First-principles data

| compound | space group | case | method | calculated minimum direct band gap [eV] |
|---|---|---|---|---|
| GaO6Sc3 | R-3, No. 148 | under an applied pressure of 12 GPa | HSE | 6.356 |